First-principles data

## platinum copper germanide (Pt₄Cu₅Ge) in P1̄, #2, neutral vacancy on the platinum sublattice (next to 7 Cu, 2 Ge and 3 Pt), supercell size: 30 atoms
r2SCAN results
electronic DOS in a window of about ±0.4 eV centered on the Fermi energy: 0.324 states/eV per atom

## Ti-Al compound TiAl₇ in C2/m, #12
optB86b-vdW results
electronic DOS in a window of about ±0.4 eV centered on the Fermi energy: 0.501 states/eV per atom

## Mo3Re2S10 in Cm, neutral Mo vacancy (site 1 of 3), 30-atom cell
r2SCAN+D3(BJ) results
remark: doubtful: the average over energy may be far from the value at the Fermi level itself, and can even change the other way
electronic DOS in a window of about ±0.4 eV centered on the Fermi energy: 0.253 states/eV per atom

## Mg-Ni-Ga compound MgNi₄Ga₃ in R3̄m, #166
LDA results
electronic DOS in a window of about ±0.4 eV centered on the Fermi energy: 0.479 states/eV per atom

## C11b Ti₂Pd, silver dopant on a palladium site, on 1 of 9 sublattice sites
HSE06 results
electronic DOS in a window of about ±0.4 eV centered on the Fermi energy: 0.513 states/eV per atom

## tantalum tungsten molybdenum sulfide (TaWMo₂S₈) in Pm, #6
vdW-DF-cx results
electronic DOS in a window of about ±0.4 eV centered on the Fermi energy: 0.249 states/eV per atom

## Sr-Ca compound Sr₁₁Ca in P4/mmm, #123
PBEsol results
electronic DOS in a window of about ±0.4 eV centered on the Fermi energy: 1.354 states/eV per atom

## Sr-Ag-Zn compound SrAg₂Zn in R3m, #160
r2SCAN+D3(BJ) results
electronic DOS in a window of about ±0.4 eV centered on the Fermi energy: 0.406 states/eV per atom

## Ca-Ru-Ir-Sn compound Ca₂RuIrSn₄ in Amm2, #38, iron dopant on an iridium site, on 1 of 4 sublattice sites
PBEsol results
electronic DOS in a window of about ±0.4 eV centered on the Fermi energy: 0.523 states/eV per atom
spin polarisation in the vicinity of the Fermi level: -10.99 %
total spin moment per cell: 1.213 Bohr magnetons
highest spin moment of any atom: 1.488 Bohr magnetons

## hafnium ruthenium carbide (Hf₂Ru₆C) in Fm3̄m, #225
TASK results
electronic DOS in a window of about ±0.4 eV centered on the Fermi energy: 0.872 states/eV per atom

## titanium tin tantalum sulfide (TiSnTaS₆) in Cm, #8
r2SCAN results
electronic DOS in a window of about ±0.4 eV centered on the Fermi energy: 0.325 states/eV per atom

## Sr-Y-Pd compound SrY₃Pd₄ in Cm, #8
MS0 results
electronic DOS in a window of about ±0.4 eV centered on the Fermi energy: 0.602 states/eV per atom

## Pt-Ni-Al compound Pt₃NiAl₂ in C2/m, #12
HSE06 results
electronic DOS in a window of about ±0.4 eV centered on the Fermi energy: 0.271 states/eV per atom

## La-Zr compound LaZr₈ in I4/mmm, #139, neutral vacancy on the zirconium sublattice (next to 1 La and 11 Zr), supercell size: 27 atoms
LDA results
electronic DOS in a window of about ±0.4 eV centered on the Fermi energy: 1.374 states/eV per atom

## Mg-Ag-Ga compound MgAg₅Ga₆ in C2/m, #12
AM05 results
electronic DOS in a window of about ±0.4 eV centered on the Fermi energy: 0.337 states/eV per atom

## yttrium iridium silicide (Y₂IrSi₂) in C2/m, #12, silver dopant on an iridium site, on 1 of 6 sublattice sites
r2SCAN+rVV10 results
electronic DOS in a window of about ±0.4 eV centered on the Fermi energy: 0.558 states/eV per atom

## Co₂Ni₂GeSi₃ in Pm, #6, neutral antisite silicon on the germanium sublattice, supercell size: 32 atoms
LDA results
electronic DOS in a window of about ±0.4 eV centered on the Fermi energy: 0.363 states/eV per atom

## tungsten molybdenum chromium nitride (WMo₂CrN₄) in P6̄m2, #187, neutral vacancy on the tungsten sublattice, supercell size: 32 atoms
r2SCAN+SOC results
electronic DOS in a window of about ±0.4 eV centered on the Fermi energy: 0.493 states/eV per atom

## copper rhodium oxide (CuRh₂O₄) in I4₁/amd, #141, sulfur dopant on an oxygen site, on 1 of 16 sublattice sites
LDA results
electronic DOS in a window of about ±0.4 eV centered on the Fermi energy: 0.866 states/eV per atom
total spin moment per cell: 0.002 Bohr magnetons
highest spin moment of any atom: 0.001 Bohr magnetons

## ordered Hf₀.₅Zr₀.₅W₂ in F4̄3m, #216
optB88-vdW results
electronic DOS in a window of about ±0.4 eV centered on the Fermi energy: 0.489 states/eV per atom

## hafnium gallium tin nitride (Hf₄GaSnN₂) in P6̄m2, #187
r2SCAN+SOC results
electronic DOS in a window of about ±0.4 eV centered on the Fermi energy: 0.338 states/eV per atom

## YNb3Fe8 in P3m1
r2SCAN+rVV10 results
electronic DOS in a window of about ±0.4 eV centered on the Fermi energy: 0.779 states/eV per atom
spin polarisation in the vicinity of the Fermi level: 19.19 %
highest spin moment of any atom: 2.659 Bohr magnetons

## Sr-Ni-Zn-Ga compound Sr₂NiZn₃Ga₄ in C222, #21
PBEsol results
electronic DOS in a window of about ±0.4 eV centered on the Fermi energy: 0.475 states/eV per atom

## zirconium gallium nitride (Zr₄GaN₃) in P6₃/mmc, #194, neutral vacancy on the gallium sublattice, supercell size: 48 atoms
HISS results
electronic DOS in a window of about ±0.4 eV centered on the Fermi energy: 0.261 states/eV per atom